First-principles data

orthorhombic ordered Nb0.5Ta1.5Ru (Amm2) | DFT-PBEsol | formation energy per atom -0.26 eV/atom
rhombohedral Sc2GeC (R3m) | DFT (r2SCAN) | formation energy per atom -0.75 eV/atom
tetragonal SnGaCo2Fe8 (I4/mmm) | PBEsol+SOC | calculated electronic band gap 0.00 eV
rhombohedral CaNaSeCl (R3m) | PET-OMat-S (machine-learned potential) | formation energy per atom -1.90 eV/atom